Formula  Symmetry  Method  Calculated electronic band gap [eV]
pyrochlore cadmium pyroniobate  -  HSE06  3.55
Zr2SiN4  Fd-3m  r2SCAN  0.00
BaCaSi  Pnma  HSE06  0.64
NaMgAl3TiSi2O12  C2  HSE06  5.37
Li2LaGdNb20O32  P1  HSE06  1.09
GeSi11C12  Pm  HSE06  3.09
Ba2CuWO6  I4/mmm  HSE06  3.71
Mn11Ta4O21  P-3c1  r²SCAN+U  2.84